According to DFT (LDA), PO2 [Im-3] has a harmonic mean of the directional hole effective masses of 2.977 m_e. At the DFT-PBEsol level, CaAgAuSiTe$_3$Se [#1] shows a harmonic mean of the directional hole effective masses of 0.434 m_e. At the GLLB-SC level, Cd2HgMgTe4 [Cm] shows a harmonic mean of the directional hole effective masses of 0.205 m_e. According to rev-vdW-DF2, SiI$_3$At [#31] (at 2 GPa) has a harmonic mean of the directional hole effective masses of 0.742 m_e. At the BEEF-vdW level, LaInZnTe3 [Cmcm] shows a harmonic mean of the directional hole effective masses of 0.454 m_e. At the DFT-PBEsol level, Al$_3$Sc$_2$In$_2$N$_7$ [#139] shows a harmonic mean of the directional hole effective masses of 0.534 m_e. According to r2SCAN+rVV10, C$_{34}$H$_{16}$ [#14] (-2.25% biaxial strain in the (001) plane) has a harmonic mean of the directional hole effective masses of 2.301 m_e, an E(ε) − E(0) of 0.598 meV/atom and a mean biaxial stress (tension positive) of -0.491 GPa. According to DFT-r2SCAN, Li$_4$RhO$_4$ [#87] (remark: doubtful) has a harmonic mean of the directional hole effective masses of 1.303 m_e. According to r2SCAN+D3(BJ), C$_4$H$_4$N$_8$O$_2$ [#14] (+2.4% uniaxial strain along [001]) (remark: doubtful) has a harmonic mean of the directional hole effective masses of 3.313 m_e. At the DFT-PBEsol level, NaSrSbCl$_6$ [#149] shows a harmonic mean of the directional hole effective masses of 1.322 m_e, a Hill shear modulus of 6.58 GPa, an aggregate Young's modulus Y (VRH) of 17.55 GPa, a C11 of 32.34 GPa and a C12 of 18.77 GPa. At the optB88-vdW level, Y$_2$Zr$_2$Se$_7$ [#12] shows a harmonic mean of the directional hole effective masses of 0.540 m_e. According to WC, Ca$_4$Sn$_2$S$_3$O$_5$ [#6] (remark: doubtful) has a harmonic mean of the directional hole effective masses of 0.762 m_e. According to DFT-r2SCAN, Pb$_2$GeO$_4$ (lead orthogermanate) [#62] (on the lattice of Pb2SiO4) has a harmonic mean of the directional hole effective masses of 1.265 m_e. At the rVV10 level, C$_{18}$H$_{12}$As$_4$ [#2] (remark: doubtful: the cells may differ in a second way, such as a distortion that only some of them made, so their differences needn't come from the stated change) shows a harmonic mean of the directional hole effective masses of 0.867 m_e. At the SG4 level, Mg$_2$Ta$_2$O$_7$ [#12] shows a harmonic mean of the directional hole effective masses of 1.613 m_e. At the DFT-r2SCAN level, TlGaF$_6$ [#148] (remark: doubtful) shows a harmonic mean of the directional hole effective masses of 2.788 m_e. At the mBJ level, fluorite calcium difluoride (+0.5% uniaxial strain along [111]) shows a harmonic mean of the directional hole effective masses of 2.507 m_e. At the MVS level, Ag2HgSiOTe3 [Cm] shows a harmonic mean of the directional hole effective masses of 0.506 m_e. At the DFT (LDA) level, a sheet of Mo2S2SeTe (+1.6% biaxial strain in its plane) (remark: doubtful) shows a harmonic mean of the directional hole effective masses of 1.547 m_e. At the rev-vdW-DF2 level, ZnSnS$_3$ [#148] shows a harmonic mean of the directional hole effective masses of 0.523 m_e. At the TPSS level, SnGe$_4$S$_3$Te$_2$ [#160] (+2.4% biaxial strain in the (0001) plane) (remark: doubtful) shows a harmonic mean of the directional hole effective masses of 0.392 m_e. According to DFT-r2SCAN, ZnTiH$_6$ [#225] (remark: doubtful) has a harmonic mean of the directional hole effective masses of 0.373 m_e. According to SCAN, Hf2GeSiO8 [I-4] (+1.5% biaxial strain in the (001) plane, other dimensions held) (remark: doubtful) has a harmonic mean of the directional hole effective masses of 1.534 m_e. According to DFT-r2SCAN, Mg$_3$S$_2$Te [#186] has a harmonic mean of the directional hole effective masses of 0.515 m_e, a Hill shear modulus of 17.65 GPa, an aggregate Young's modulus Y (VRH) of 47.37 GPa, a C11 of 76.61 GPa and a C12 of 39.99 GPa.